formula  space group  case  functional  remark  result
B2 ScCu  #221  -  DFT-r2SCAN  -  mean onsite force constant of the scandium atoms 100 N/m; mean onsite force constant of the copper atoms 46 N/m
Al2S3  R-3c  electrons  r²SCAN + SOC  -  thermoelectric power at 600 K and a carrier density of 1e+18 cm⁻³ -551 μV/K; thermoelectric power at 600 K and a carrier density of 1e+19 cm⁻³ -354 μV/K; thermoelectric power at 600 K and a carrier density of 1e+20 cm⁻³ -169 μV/K; thermoelectric power at 600 K and a carrier density of 1e+21 cm⁻³ -68 μV/K
B1 PbSe  -  -  r²SCAN+rVV10  -  Pb-projected mean phonon frequency 57 cm⁻¹; Se-projected mean phonon frequency 107 cm⁻¹
zircon-type ErVO4  -  positive charge carriers (holes)  DFT-HSE06  -  thermoelectric power at room temperature and a carrier density of 1e+18 cm⁻³ 709 μV/K; thermoelectric power at room temperature and a carrier density of 1e+19 cm⁻³ 511 μV/K; thermoelectric power at room temperature and a carrier density of 1e+20 cm⁻³ 314 μV/K; thermoelectric power at room temperature and a carrier density of 1e+21 cm⁻³ 137 μV/K
Ag3P11  Cm  holes  r²SCAN + SOC  The undoped crystal's own electrons and holes change the coefficient by 10 μV/K or more up to 10¹⁸ per cm³ at 900 K, and the second set's often at heavier doping and lower temperature too. Those values hang on the gap, and on giving electrons and holes the same relaxation time. r2SCAN usually makes a gap too narrow. HSE06 gives these bands a gap of 1.44 eV  maximum power factor divided by relaxation time at 600 K with a Seebeck coefficient magnitude of at least 100 μV/K 6.9 ×10¹⁰ W/(m K² s); maximum power factor divided by relaxation time at 900 K with a Seebeck coefficient magnitude of at least 100 μV/K 14 ×10¹⁰ W/(m K² s)
gamma-ZrH  P42/mmc  -  DFT-r2SCAN  -  Zr-projected mean phonon frequency 150 cm⁻¹; H-projected mean phonon frequency 1230 cm⁻¹
Ag2CdO4  #88  positive charge carriers (holes)  r²SCAN + SOC  The undoped crystal's own electrons and holes change the coefficient by 10 μV/K or more up to 10¹⁹ per cm³ at 900 K, and the second set's often at heavier doping and lower temperature too. Those values, of which some even have their sign reversed, hang on the gap, and on giving electrons and holes the same relaxation time. r2SCAN usually makes a gap too narrow. HSE06 gives these bands a gap of 2.15 eV; The holes are so heavy that they may hop rather than move in bands, which the calculation assumes  (PF/τ)_max (300 K) 22 ×10¹⁰ W/(m K² s); (PF/τ)_max (600 K) 26 ×10¹⁰ W/(m K² s); (PF/τ)_max (900 K) 28 ×10¹⁰ W/(m K² s)
BPSe4  I-4  -  r²SCAN + SOC  -  intrinsic electrical conductivity divided by the relaxation time at 900 K 0.00057 ×10¹⁸ per Ω m s